rev-vdW-DF2 predicts that cyclo[CH(SiCl)CHCHCHCH] adsorbed on Sc/Si-terminated ScSi(010) (axes c < a < b) (remark: this method missed its lab check; the program warned about an electronic state; some starts fell apart, so it may be short-lived) has a formation energy ΔEf with respect to gaseous HCl, SiH₄, CH₄ and H₂ of 4.54 eV. r²SCAN predicts that interstitial H at the interface between SiO₂ and Si₀.₅Ge₀.₅(001) strained to the Si lattice (1.8 Å into the amorphous SiO2 from interface 1, bonded to 1 Si at charge +1, bonded to 1 Si at charge -1, Fermi level at the VBM of Si0.5Ge0.5, against H2 molecules) (remark: one site in one model; not checked against measurements) has a defect formation energy in charge state +1 of 0.76 eV, a defect formation energy in charge state 0 of 0.39 eV and a defect formation energy in charge state -1 of 0.51 eV. rev-vdW-DF2 gives the RuO(CH₂CHCHCH₂) adsorbate on Ru(101̄5) (remark: this method missed its lab check; a bond is so stretched that an adsorbate may be little more than its pieces) a formation energy w.r.t. Ru(s) + CH₄(g) + H₂O(g) + H₂(g) of 1.89 eV. HSE06 gives an O vacancy near the interface of HfO₂/SiO₂ on the Si(001) substrate (2.7 Å into the amorphous SiO2 from interface 2, the first interface of SiO2 with HfO2, at a site bonded to 2 Si, Fermi level at the VBM of Si, against O2 molecules) (remark: one site in one model; not converged with the cell's size; not checked against measurements) a defect formation energy in charge state +2 of 5.30 eV. rev-vdW-DF2 predicts that Al(C2H5)(acac) adsorbed on Al-terminated RuAl(100) (acac: acetylacetonate) (remark: this method missed its lab check) has a formation energy w.r.t. Al(s) + CH₄(g) + H₂O(g) + H₂(g) of 2.65 eV. r²SCAN predicts that interstitial F in amorphous InGaZnO4 of low density (5.53 g/cm³) (at a site where it rests at charge -1 as a fluoride ion, with F bonded to Ga at 2.01 Å, In at 2.26 Å, Fermi level at the conduction band minimum, against ½F2) (remark: a learned potential made the glass; not checked against measurements; one site in one model) has a formation energy in charge state -1 of -3.38 eV. DD-PBE0 gives interstitial F in amorphous In-Ga-Zn oxide (In:Ga:Zn = 2:2:1) (at a site where it rests at charge -1 as a fluoride ion, with F bonded to Ga at 2.15 Å, Ga at 2.25 Å, In at 2.27 Å, Fermi level at the conduction band minimum, against ½F2) (remark: a learned potential made the glass; not checked against measurements; one site in one model) a formation energy in charge state -1 of -3.25 eV. HSE06 gives interstitial H in non-crystalline Ga-Zn oxide of metal ratio Ga:Zn = 2:1 (mean over 5 sites with 2 Ga around the site, Fermi level at the conduction band minimum, against ½H2) (remark: a learned potential made the glass; not checked against measurements) an E_form at charge -1 (only hydride sites included at charge -1) of 0.53 eV. rev-vdW-DF2 predicts that cyclo-C(CH₂CH₃)CH₂CHCHCHCH_ads at the Mo(321) surface (remark: this method missed its lab check) has a formation energy referenced to gas-phase CH₄ and H₂ of 4.88 eV. rev-vdW-DF2 gives CH₃CH(ads) on HfSi(210) (Si-term., b < c < a) (remark: this method missed its lab check) a formation energy referenced to gas-phase CH₄ and H₂ of 0.99 eV. RPBE//rev-vdW-DF2 predicts that SiH3SiH2 adsorbed on Si-terminated C54-TiSi2(111) precovered with 3.7 N(CH3)2 per nm² (1.36 nm² cell) (remark: the same calculation in rev-vdW-DF2 missed its lab check on clean surfaces) has a formation energy referenced to gas-phase SiH₄ and H₂ of 0.98 eV and an adsorption energy relative to that on the clean surface (positive = destabilized) of 0.85 eV. rev-vdW-DF2 gives CN(ads) on PtSi(011) (b < a < c setting) with outermost Si layer (remark: this method missed its lab check) a formation energy relative to CH₄(g), NH₃(g) and H₂(g) of 2.29 eV. rev-vdW-DF2 predicts that Mo(NH3)(CO)3 adsorbed on Mo/N-terminated β-Mo2N(001) (remark: this method missed its lab check) has an E_form (ref. Mo(s), CH₄(g), H₂O(g), NH₃(g), H₂(g)) of 2.42 eV. RPBE//rev-vdW-DF2 gives SiH₃ adsorbed on the Si-terminated Mo₅Si₃(110) surface (remark: the same calculation in rev-vdW-DF2 missed its lab check) a formation energy referenced to gas-phase SiH₄ and H₂ of -0.81 eV. HISS predicts that an interstitial O₂ molecule in a-InZnO with In:Zn = 1:3 (at a site beside a void where it rests at charge -1 as a superoxide ion, with O bonded to Zn at 2.15 Å, Zn at 2.31 Å, and O bonded to Zn at 2.06 Å, Zn at 2.21 Å, Fermi level at the conduction band minimum, against O2 gas) (remark: a learned potential made the glass; not checked against measurements, and a related check on crystals missed; without dispersion; one site in one model) has a formation energy in charge state -1 of 0.11 eV and a formation energy in charge state -2 of -0.56 eV. HSE06 predicts that a Si vacancy near the interface of HfO2/SiO2 on Si0.75Ge0.25(001) strained to Si (1.7 Å into the Si0.75Ge0.25 from interface 1, the upper (001) face of Si0.75Ge0.25 against SiO2, at a site bonded to 1 Ge + 3 Si, Fermi level at the VBM of Si0.75Ge0.25, against Si) (remark: one site in one model; a nearby site is lower; a lower state of another sort isn't counted; includes a wider rearrangement of the stack; not checked against measurements) has a defect formation energy in charge state 0 of 3.28 eV. optB88-vdW//rev-vdW-DF2 predicts that CH₂OH on Si-terminated tetragonal MoSi₂(112) (remark: the same calculation in rev-vdW-DF2 missed its lab check) has a formation energy relative to CH₄(g), H₂O(g) and H₂(g) of 0.59 eV. RPBE//rev-vdW-DF2 predicts that the CH₃N adsorbate on the Hf/N-terminated HfN(100) facet (remark: the same calculation in rev-vdW-DF2 missed its lab check; the program warned about an electronic state) has a formation energy relative to CH₄(g), NH₃(g) and H₂(g) of 0.99 eV. RPBE//rev-vdW-DF2 predicts that SiI adsorbed on Ni/Si-terminated NiSi(111) (remark: the same calculation in rev-vdW-DF2 missed its lab check) has a formation energy relative to SiH₄(g), HI(g) and H₂(g) of -1.47 eV. HISS gives F_O in amorphous In-Ga-Zn-O (In:Ga:Zn = 4:2:3) (at an O site originally bonded to Zn at 1.92 Å, Zn at 1.99 Å, Zn at 2.00 Å, In at 2.17 Å, Fermi level at the conduction band minimum, against ½F2 and ½O2) (remark: a learned potential made the glass; not checked against measurements; one site in one model) a formation energy in charge state +1 of -0.69 eV. r²SCAN gives H_i at the Si₃N₄/GaN interface for both polarities of GaN (5.4 Å into the GaN from interface 2, the N face, (000-1), of GaN against Si3N4, bonded to 1 Ga + 1 N at charge +1, bonded to 3 Ga at charge -1, Fermi level at the VBM of GaN, against H2 molecules) (remark: one site in one model; the H stays a proton, with its electrons on the stack's own atoms; not checked against measurements) a defect formation energy in charge state 0 of 2.72 eV. r2SCAN+rVV10//rev-vdW-DF2 predicts that cyclo-CCHCH(O)CHCHCH_ads at the Rh(211) surface (remark: the same calculation in rev-vdW-DF2 missed its lab check; the slab's lower magnetic state isn't used) has a formation energy relative to H₂O(g), CH₄(g) and H₂(g) of 6.47 eV. RPBE//rev-vdW-DF2 gives CH₃C adsorbed on the Al-terminated Al₃Ta(110) surface (remark: the same calculation in rev-vdW-DF2 missed its lab check) a formation energy referenced to gas-phase CH₄ and H₂ of 2.71 eV. r2SCAN+rVV10//rev-vdW-DF2 predicts that the CNH adsorbate on the Si/Ti-terminated Ti₅Si₃(0001) facet (remark: the same calculation in rev-vdW-DF2 missed its lab check; run without spin, with rev-vdW-DF2's change with spin added; the program warned about an electronic state) has a formation energy relative to CH₄(g), NH₃(g) and H₂(g) of 0.33 eV. HISS predicts that interstitial F in a non-crystalline In-Ga-Zn mixed oxide (In:Ga:Zn = 3:2:1 by moles of metal) (at a site where it rests at charge -1 as a fluoride ion, with F bonded to Zn at 2.00 Å, In at 2.26 Å, Zn at 2.40 Å, Fermi level at the conduction band minimum, against ½F2) (remark: a learned potential made the glass; not checked against measurements; one site in one model) has a formation energy in charge state -1 of -4.07 eV. RPBE//rev-vdW-DF2 predicts that SiClOCH₃ adsorbed on the Si-terminated NbSi₂(101̄2) surface (remark: the same calculation in rev-vdW-DF2 missed its lab check) has a formation energy against CH₄(g), H₂O(g), SiH₄(g), HCl(g) and H₂(g) of -0.10 eV. r2SCAN+rVV10//rev-vdW-DF2 predicts that the CHCHCC adsorbate on the Al/Ir-terminated IrAl(110) facet (remark: the same calculation in rev-vdW-DF2 missed its lab check) has a formation energy referenced to gas-phase CH₄ and H₂ of 5.89 eV. optB88-vdW//rev-vdW-DF2 gives the SiClI₂ adsorbate on the Co/Si-terminated CoSi(100) facet (remark: the same calculation in rev-vdW-DF2 missed its lab check) a formation energy ΔEf with respect to gaseous HCl, SiH₄, HI and H₂ of -4.68 eV. optB88-vdW//rev-vdW-DF2 predicts that adsorbed CH₃N(CH₂)CHC(CH₂)O on the Ni-terminated (100) surface of δ-Ni₂Si (axis convention b < a < c) (remark: the same calculation in rev-vdW-DF2 missed its lab check) has a formation energy ΔEf with respect to gaseous CH₄, H₂O, NH₃ and H₂ of 4.77 eV. optB88-vdW//rev-vdW-DF2 predicts that CH3C(CH)CH2 adsorbed on Si-terminated Mo3Si(110) (remark: the same calculation in rev-vdW-DF2 missed its lab check) has a formation energy referenced to gas-phase CH₄ and H₂ of 3.11 eV. RPBE//rev-vdW-DF2 gives Ti(N(CH3)2)Cl adsorbed on N/Ti-terminated TiN(100) (remark: the same calculation in rev-vdW-DF2 missed its lab check) an E_form (ref. Ti(s), CH₄(g), NH₃(g), HCl(g), H₂(g)) of 0.67 eV. rev-vdW-DF2 gives CC(O)C(O)O adsorbed on Cu(111) (remark: this method missed its lab check) a formation energy relative to CH₄(g), H₂O(g) and H₂(g) of 7.16 eV.